Calculated properties

Task: estimate the rev-vdW-DF2 on r2SCAN+rVV10 geometries result for one triplet O2 molecule in glassy GeSe2 (min.-energy site, 1 cell, d(center–nearest atom) = 3.32 Å in pristine glass, min. contact d(O···Ge) = 3.33 Å) (remark: not checked against measurements; a learned potential made the glass; the search can miss sites where the gas takes an electron or reacts).
Answer: solution energy (relative to the free gas, negative if bound) -0.22 eV

Task: estimate the DFT (r2SCAN) result for Os_Mo in Mo3Si [Pm-3n, #223] (remark: not checked against measurements).
Answer: solution energy of Os relative to bulk Os and bulk Mo 0.88 eV

Q: What does PBEsol on r2SCAN geometries give for Bi_Sc in Al3Sc [Pm-3m, #221] (Δμi ≤ 0 and vacancy E_f ≥ 0 as the only bounds on the rich limits, no limits from other compounds) (remark: not checked against measurements)?
A: The Bi impurity formation energy in the Al-rich limit, referenced to bulk Bi is 2.69 eV and the Bi impurity formation energy in the Sc-rich limit, referenced to bulk Bi is 4.58 eV.

Q: What does HSE06 on r2SCAN geometries give for amorphous SiOₓ (x = 1.75) containing one interstitial In atom (q = 0, average of the lowest-energy sites of the cells) (remark: not checked against measurements; the glass is a bond-switching model)?
A: The incorporation energy relative to an isolated In atom is -0.14 eV.

Q: What does PBEsol on r2SCAN geometries give for Fe_Ta in Ta2AlC [P63/mmc, #194] (remark: not checked against measurements)?
A: The solution energy of Fe relative to bulk Fe and bulk Ta is 1.96 eV.

Q: What does DFT (r2SCAN) give for Be_C in MoC [P-6m2, #187] (Δμi ≤ 0 and vacancy E_f ≥ 0 as the only bounds on the rich limits, no limits from other compounds) (remark: not checked against measurements)?
A: The Be impurity formation energy in the Mo-rich limit, referenced to bulk Be is 2.81 eV and the Be impurity formation energy in the C-rich limit, referenced to bulk Be is 3.24 eV.

Q: What does PBEsol on r2SCAN geometries give for Bi_V in V2N [P-31m, #162] (remark: not checked against measurements)?
A: The solution energy of Bi relative to bulk Bi and bulk V is 6.51 eV.

Q: What does PBE0-D3(BJ) on r2SCAN+rVV10 geometries give for one Kr atom in amorphous La2Si2O7 (at one cell's lowest site, centred 2.25 Å from the nearest atom of the undisturbed glass, closest contact Kr to O 2.88 Å) (remark: not checked against measurements; a learned potential made the glass; bonds of the glass change)?
A: The solution energy (relative to the free gas, negative if bound) is 0.69 eV.